First-principles data

- Zr2TiSi(110) surface (P4_2/n, tetragonal): r²SCAN electron work function 3.31 eV
- Y2Rh2Si (C2/c), (101) surface: r²SCAN electron work function 3.57 eV
- ScZr2Te2 (I4/mmm), (001) surface: r²SCAN+rVV10 electron work function 4.24 eV
- Pt3Si(11-1) surface (C2/m, monoclinic): r²SCAN electron work function 5.31 eV
- MgTiOsIr(110) surface (F-43m, cubic): r²SCAN electron work function 4.45 eV
- Fe2Ir3 (R-3m), (01-15) surface: r²SCAN electron work function 5.22 eV
- CoIn3(100) surface (P4_2/mnm, tetragonal), no spin: r²SCAN+rVV10 electron work function 4.29 eV
- LuHfTaNbC4(111) surface (P2/m, monoclinic): r²SCAN electron work function 3.59 eV
- hexagonal magnesium diboride(11-22) surface: r²SCAN+rVV10 electron work function 3.88 eV
- Zr5AgIn2(301) surface (I4/mcm, tetragonal): r²SCAN electron work function 3.80 eV
- MoAs2Se(101) surface (P-1, triclinic): r²SCAN electron work function 4.68 eV
- Rb3CrSe4 (Pnma), (021) surface: r²SCAN+rVV10 electron work function 3.79 eV
- Hf4N5(0001) surface (R-3m, rhombohedral): r²SCAN electron work function 5.32 eV
- NiPd3Be4(103) surface (P4/mmm, tetragonal), no spin: r²SCAN electron work function 4.89 eV
- Y2AlGe (P21/m), (012) surface: r²SCAN electron work function 3.70 eV
- Zr10N11(0001) surface (P-3m1, trigonal): r²SCAN electron work function 6.45 eV
- TaIrPd4Pb2(001) surface (I4/mmm, tetragonal): r²SCAN electron work function 4.22 eV
- YHf2ZrN4 (R-3m), (01-15) surface: GGA-PBEsol electron work function 2.37 eV
- ZrGa2Ge(112) surface (I-4m2, tetragonal): r²SCAN electron work function 4.26 eV
- ScHfN2(001) surface (P4/nmm, tetragonal): r²SCAN electron work function 1.75 eV
- Ca2CrO4(001) surface (Pbam, orthorhombic): r²SCAN electron work function 4.20 eV
- CoRuSiP(120) surface (Pmn2_1, orthorhombic), no spin: r²SCAN electron work function 4.94 eV
- Mg3Ni2(20-1) surface (P2_1/m, monoclinic), no spin: r²SCAN electron work function 3.39 eV
- strontium(100) surface (Fm-3m, cubic): r²SCAN+rVV10 electron work function 2.65 eV; vs observed: Sr (Fm-3m): work function = 2.7 eV (approximate value, photoelectric)